Computed values

Task: estimate the HSE06 result for an adatom of Se on the Se face on free-standing monolayer MoSSe (Janus 2H) (remark: such values missed their lab check).
Answer: E(0/1-) - E_VBM 2.32 eV, E_CBM - E(0/1-) -0.21 eV and charge-state transition energy E(0/-1) on the absolute vacuum scale -3.75 eV

Task: estimate the RPBE result for S substituting for Ni at the coincidence interface of NiAl(110) with Si-terminated 3C-SiC(111) (one solute atom per 1.16 nm², with SiC strained 1.4% and -0.6% to fit a 10:14 surface-cell match at 10.9° rotation) (remark: the same calculation in r2SCAN missed its lab check; an idealized interface, with no sites tried inside the SiC; includes a transfer of charge that parted faces wouldn't have).
Answer: free-surface minus interface segregation energy per solute atom (Rice-Wang, negative = embrittling), with the solute on the SiC fracture surface -1.65 eV

Task: estimate the rev-vdW-DF2 result for an antiparallel bilayer of CdI2-type CaCl2 on InSe midway between AbbA BaC and AbbA CbA stacking (registry given bottom first, anions in caps, strained to a shared lattice constant a) (remark: not checked against measurements).
Answer: out-of-plane potential difference (top minus bottom, in vacuum) 89.1 mV

Task: estimate the LDA result for Al-doped rutile TiO₂ with 2 Al replacing Ti and 1 O vacancy per 8 formula units (Cm configuration, lowest in energy of those found, (110) film with in-plane lattice 50% of the way from unstrained to SnO₂-matched, axes in the ideal rutile setting, b ≥ a) (remark: the same calculation in r2SCAN+rVV10 missed its lab check; functionals disagree on whether it's polar; the cell is polar, so this may be a frozen ferroelectric's response; r2SCAN+rVV10 missed a lab check of how strain shifts anatase's soft mode; undoped rutile TiO2 comes out much too soft).
Answer: soft-mode frequency (E ∥ a) 40 cm^-1, soft-mode frequency (E ∥ b) 40 cm^-1, soft phonon frequency for polarization along c 188 cm^-1, fractional soft-mode contribution to ε_ion along a 0.37, soft-mode fraction of the ionic dielectric constant along b 0.37 and proportion of the ionic dielectric response along c arising from the soft phonon 0.27

Q: What does rev-vdW-DF2//r²SCAN+rVV10 give for the reaction Al* + 3 F* + 3 Zn(C2H5)2(g) → Al vacancy + Al(C2H5)3(g) + 3 ZnF(C2H5)(g) at a top Al atom (originally bonded to 4 F and 2 O) on amorphous-state AlOF (1.39 nm² supercell with the surface rebuilt) (remark: r2SCAN+rVV10 missed its lab check on which materials etch; one site of one small amorphous model)?
A: The ΔE_rxn per atom removed (overall reaction) is 6.86 eV.

Task: estimate the transition-state theory on r²SCAN+rVV10 result for a single Au atom adsorbed on Au(111) (remark: this method missed its lab check on barriers; only a scale, as the barrier is under 3 kT).
Answer: hop frequency per pathway in the easiest direction at 250 °C 7.8e+10 s⁻¹ and hop frequency per pathway in the easiest direction at 400 °C 1.5e+11 s⁻¹

Q: What does transition-state theory on optB88-vdW//r²SCAN+rVV10 give for the reaction N-H* + MoO2(acac)2 → N-MoO2(acac)* + Hacac (MoO2(acac)2 = bis(acetylacetonato)dioxomolybdenum) at a full inhibitor layer of acetylacetone (enol) (bound by Hacac + NH2* → C5H7O2* + NH3; 3.4 per nm²), less one molecule per cell, on amorphous Si₃N₄, surface groups: 4.3 NH₂/nm² + 4.3 NH/nm² (surface cell area 1.16 nm², p = 10 Pa) (remark: not checked against measurements; crowded by its periodic images; its edge-sharing tetrahedra may be unusually reactive; one patch of a glass that a learned potential made; the slab has a lower form; with estimated vibrations)?
A: The base-10 logarithm of the per-site net rate in s⁻¹ at 150 °C, assuming no competing reactions is -12.0, the base-10 logarithm of the per-site net rate in s⁻¹ at 250 °C, assuming no competing reactions is -9.9 and the base-10 logarithm of the per-site net rate in s⁻¹ at 350 °C, assuming no competing reactions is -8.7.

Q: What does r²SCAN+rVV10 give for MoO2Cl2 adsorbed on a full inhibitor layer of CF3COOH (bound by CF3COOH + OH* → C2O2F3* + H2O; 3.4 per nm²), less one molecule per cell, on a-SiO₂ (4.1 OH/nm²) (A = 1.45 nm² per cell) (remark: one patch of a glass that a learned potential made; the slab has a lower form)?
A: The d_min(Mo_molecule–O_surface) is 2.95 angstrom, the height of the precursor's Mo relative to the undisturbed layer's topmost non-H atom is -1.6 angstrom and the Bader net charge of the adsorbate is 0.01 e.

Q: What does PBEsol ΔSCF on r²SCAN+rVV10 geometries give for an Al atom (in C2H6Al; bonded to 2 C, and to Ge of the surface) of reacted AlMe3 (split into C2H6Al (on Ge) and CH3 (on Ge)) on bare Ge(100), with buckled dimers (p(2×2)) (coverage 0.78 per nm²) (remark: its lab check passed, but had no case like this; its calibration, in a metal, may not carry over; other products may be lower)?
A: The Al 2p3/2 BE (vs. E_vac of the adsorbate-free surface, one-point calibration to experiment) is 77.84 eV.

Task: estimate the LDA result for rutile-structured TiO₂ ((100) film strained 50% of the way to the lattice of SnO2, space group Pnn2, the ideal rutile cell's axes, single domain at 0 K and fixed strain) (remark: the same calculation in r2SCAN+rVV10 missed its lab check; the cell is polar, so this may be a frozen ferroelectric's response; undoped rutile TiO2 comes out much too soft).
Answer: large-signal εr (E ⊥ film plane, ±1 MV/cm) 95.6, P_ind normal to the film (E = 1 MV/cm) 8.37 μC/cm2 and out-of-plane energy storage density at 1 MV/cm 4.21 J/cm³

Q: What does ωB97M-V//ωB97X-D3(BJ) give for Cl⁺ fragment ion production via e⁻ + MoHCl₂ → MoHCl + Cl⁺ + 2e⁻ in the gas phase (remark: not checked against measurements)?
A: The minimum energy thermochemically required for the reaction at 0 K is 16.92 eV.

Task: estimate the ωB97M-V//ωB97X-D3(BJ) result for gaseous Si(SH)2 (name: bis(sulfanyl)silicon).
Answer: sulfur 3p content of the orbital vacated by vertical electron removal 34 %, silicon 3p content of the orbital vacated by vertical electron removal 32 %, silicon 3s content of the orbital vacated by vertical electron removal 29 %, fraction of the orbital vacated by vertical ionization not spanned by the occupied free-atom shells 4 % and root-mean-square radius of the orbital emptied on vertical ionisation 1.9 angstrom